transition-state theory on optB88-vdW//r2SCAN+rVV10 run on SiOCH, modeled as methylated amorphous SiO₂ with 2.8 Si-CH₃ and 1.4 OH per nm², (1-ethyl-1,4-cyclohexadiene)(ethylbenzene)ruthenium adsorbed on a full inhibitor layer of butylphosphonic acid (bound by BuPO3H2 + OH* → PC4H10O3* + H2O; 0.7 per nm²), 1.45 nm² cell, gas at 10 Pa (remark: not checked against measurements; one patch of a glass that a learned potential made; the slab may have a lower form; with estimated vibrations) finished: log10 of the equilibrium fractional coverage by the intact molecule, ignoring reactions (250 °C) = -4.4
transition-state theory on r2SCAN+rVV10 run on amorphous Si₃N₄ with 4.3×10¹⁴ cm⁻² NH₂ and 4.3×10¹⁴ cm⁻² NH, H2O adsorbed on a full inhibitor layer of acetylacetone (enol) (bound by Hacac + NH2* → C5H7O2* + NH3; 3.4 per nm²), 1.16 nm² cell, gas at 10 Pa (remark: this method missed its lab check on layers' densities and losses; one patch of a glass that a learned potential made; the slab has a lower form) finished: log10 of the equilibrium fractional coverage by the intact molecule, ignoring reactions (250 °C) = -7.7
transition-state theory on r2SCAN+rVV10 run on clean tungsten (110) surface, HfCl4 adsorbed on a full inhibitor layer of 1-hexene (bound by BuCHCH2 → C6H11* + ½ H2; 3.4 per nm²), 1.48 nm² cell, gas at 10 Pa (remark: not checked against measurements; with estimated vibrations) finished: log10 of the equilibrium fractional coverage by the intact molecule, ignoring reactions (250 °C) = -8.4